## Mo$_2$C (molybdenum hemicarbide) (Pbcn, orthorhombic), diffusion of interstitial N, N substituting for C and displacing it when at rest, top saddle along the 3D diffusion path, N bonded to 4 Mo, host C shifted off ideal lattice positions
r²SCAN results
vibrational energy ħω of N in the fixed host (lowest of three modes): 71 meV
vibrational energy ħω of N in the fixed host (middle of three modes): 80 meV
vibrational energy ħω of N in the fixed host (highest of three modes): 92 meV